Ca4Al6O13 (I-43m), Sn substituting for Al, 1 in 12
functional: DFT-r2SCAN
net spin moment of the cell: 1 μB
largest spin moment on one atom: 0.135 μB

In$_2$RaP$_2$ (P6$_3$/mmc), Cd-on-In substitution, substituted fraction x = 1/12
functional: DFT-HSE06
remark: doubtful
net spin moment of the cell: 0.500 μB
largest spin moment on one atom: 0.080 μB

AlY$_3$O$_6$ (R$\bar{3}$), neutral Al monovacancy (site 1 of 2), simulation box of 40 atoms
functional: DFT-PBEsol
net spin moment of the cell: 3 μB
largest spin moment on one atom: 0.252 μB

SnSb$_2$Te$_4$ (R$\bar{3}$m), Ti-on-Sn substitution, substituted fraction x = 1/4
functional: PBEsol+SOC
remark: doubtful: the moment doesn't fit the electron count, so bands are partly filled on this k-mesh
net spin moment of the cell: 1.624 μB
largest spin moment on one atom: 1.076 μB
largest orbital moment on one atom, in size: 0.150 μB

ordered Mg$_{0.2}$Zn$_{0.8}$S$_{0.6}$Te$_{0.4}$ (Cm), neutral Cu interstitial, simulation box of 30 atoms
functional: r²SCAN+D3(BJ)-ATM
remark: doubtful: the moment doesn't fit the electron count, so bands are partly filled on this k-mesh
net spin moment of the cell: 0.875 μB
largest spin moment on one atom: 0.078 μB

ordered Ag$_2$S$_{0.5}$Se$_{0.5}$ (P4mm), Co-on-Ag substitution, substituted fraction x = 1/16
functional: OFR2
net spin moment of the cell: 2 μB
largest spin moment on one atom: 1.841 μB

Al$_2$GaP$_3$ (P3m1), Ge-on-Ga substitution (site 2 of 2), substituted fraction x = 1/8
functional: r²SCAN+D3(BJ)
remark: doubtful: the moment doesn't fit the electron count, so bands are partly filled on this k-mesh
net spin moment of the cell: 0.556 μB
largest spin moment on one atom: 0.077 μB

In3GaAs4 (R3m), neutral H interstitial, 48-atom cell
functional: DFT-PBEsol
remark: doubtful
net spin moment of the cell: 0.380 μB
largest spin moment on one atom: 0.021 μB